crystal & symmetry & case & theory & remark & result \\
\hline
barium osmium bismuth oxide (BaOsBiO6) & P312, #149 & neutral native bismuth interstitial (Bi_i), 27-atom supercell & HSE06 & - & DOS near EF (about ±0.4 eV) 0.011 states/eV per atom; total magnetic moment per cell 6 μ_B; maximum atom-resolved spin moment 1.376 μ_B \\
Pd-In compound Pd5In6 & C2/m, #12 & - & HSE06 & - & DOS near EF (about ±0.4 eV) 0.278 states/eV per atom \\
Pd5ZnP & P4/mmm & neutral Pd interstitial, 28-atom cell & OFR2 & - & DOS near EF (about ±0.4 eV) 0.419 states/eV per atom \\
Sc-Ni-Ga compound ScNi4Ga & Cmmm, #65 & neutral scandium vacancy (VSc), 36-atom supercell & r2SCAN & - & DOS near EF (about ±0.4 eV) 0.736 states/eV per atom \\
Ca5Sn2Sb & I4/mcm & neutral Sn-on-Ca antisite (9-fold site), 32-atom cell & HISS & - & DOS near EF (about ±0.4 eV) 0.230 states/eV per atom \\
Ag2CuSbS4 & I-42m, #121 & iodine on the sulfur site (IS), 1 out of 16 & r2SCAN+D3(BJ)+SOC & - & DOS near EF (about ±0.4 eV) 0.305 states/eV per atom \\
scandium germanide (Sc5Ge3) & P63/mcm, #193 & tin on the germanium site (SnGe), 1 out of 12 & PBEsol & - & DOS near EF (about ±0.4 eV) 0.677 states/eV per atom \\
barium copper oxide (Ba2CuO3) & Immm, #71 & nitrogen on the oxygen site (NO) (next to 1 Cu), 16.7% N-doped & HISS & - & DOS near EF (about ±0.4 eV) 0.174 states/eV per atom \\
Fe-Ga compound FeGa & R-3m, #166 & lead on the iron site (PbFe) (site 1 of 3), 1 out of 13 & r2SCAN+rVV10 & - & DOS near EF (about ±0.4 eV) 0.491 states/eV per atom; spin polarisation in the vicinity of the Fermi level -39.50 %; total magnetic moment per cell 28.03 μ_B; maximum atom-resolved spin moment 2.582 μ_B \\
In4HgSeTe2 & P2/m, #10 & - & r2SCAN+SOC & - & DOS near EF (about ±0.4 eV) 0.355 states/eV per atom \\
VIn15 & Fmm2 & middle pair & r2SCAN & - & DOS near EF (about ±0.4 eV) 0.473 states/eV per atom; spin polarisation in the vicinity of the Fermi level 9.48 %; total magnetic moment per cell 6.089 μ_B; maximum atom-resolved spin moment 2.978 μ_B \\
La5As4Bi & R-3m, #166 & neutral lanthanum vacancy (VLa) (site 1 of 3), 40-atom supercell & r2SCAN+SOC & - & DOS near EF (about ±0.4 eV) 0.377 states/eV per atom \\
MoCrAs4 & Cm & - & PBEsol & - & DOS near EF (about ±0.4 eV) 0.493 states/eV per atom \\
hafnium cobalt nickel silicide (Hf3Co2NiSi3) & P3m1, #156 & - & PBEsol & - & DOS near EF (about ±0.4 eV) 0.486 states/eV per atom \\
Zr2TiRh3 & Immm & neutral Rh-on-Zr antisite, 36-atom cell & r2SCAN+rVV10 & - & DOS near EF (about ±0.4 eV) 0.548 states/eV per atom \\
magnesium tungsten molybdenum oxide (Mg2WMoO6) & R3, #146 & zinc on the magnesium site (ZnMg) (site 1 of 2), 1 out of 8 & optB88-vdW+U & - & DOS near EF (about ±0.4 eV) 0.335 states/eV per atom; spin polarisation in the vicinity of the Fermi level -77.29 %; total magnetic moment per cell 7.973 μ_B; maximum atom-resolved spin moment 2.502 μ_B \\
AuSb3Se3 & P21/m, #11 & silicon on the antimony site (SiSb) (next to 2 Au and 3 Se), 1 out of 12 & r2SCAN & - & DOS near EF (about ±0.4 eV) 0.313 states/eV per atom \\
zirconium tantalum carbide (Zr3Ta4C7) & P-1, #2 & neutral zirconium vacancy (VZr) (site 2 of 2), 42-atom supercell & HSE06 & - & DOS near EF (about ±0.4 eV) 0.216 states/eV per atom \\
Ag-Zn-Ga compound Ag12Zn3Ga & P4/mmm, #123 & neutral antisite zinc on the silver sublattice (ZnAg) (site 3 of 5), 32-atom supercell & optPBE-vdW & - & DOS near EF (about ±0.4 eV) 0.299 states/eV per atom \\
Ba-Pt-Zn compound Ba3Pt4Zn7 & P-1, #2 & - & BEEF-vdW & - & DOS near EF (about ±0.4 eV) 0.440 states/eV per atom \\
Sr-Mg-Al compound Sr3MgAl8 & R3m, #160 & neutral antisite strontium on the magnesium sublattice (SrMg), 48-atom supercell & LAK & - & DOS near EF (about ±0.4 eV) 0.485 states/eV per atom \\
yttrium nickel arsenide (Y5Ni2As) & Fmmm, #69 & - & HISS & - & DOS near EF (about ±0.4 eV) 0.610 states/eV per atom \\
Bi3AsSe2 & C2/c & - & PBEsol & - & DOS near EF (about ±0.4 eV) 0.486 states/eV per atom \\
Fe-Ir-Rh compound FeIr2Rh & Pmm2, #25 & - & r2SCAN & not the ground state & DOS near EF (about ±0.4 eV) 0.943 states/eV per atom; spin polarisation in the vicinity of the Fermi level -1.51 %; maximum atom-resolved spin moment 3.219 μ_B \\